First-principles data

SrN2 (I4/mmm) by rev-vdW-DF2 => calculated band gap 0.00 eV
GeSi₂ (Imm2), external pressure of 0.5 GPa by GW (G₀W₀@PBE) => calculated band gap 0.99 eV
CdHgSe₂ (P3m1), +1.2% strain applied along the [11̄00] axis by r2SCAN (remark: doubtful: so small a gap may close between the k-points) => calculated band gap 0.07 eV
Si2AsP, sheet by HSE06@PBE => calculated band gap 2.46 eV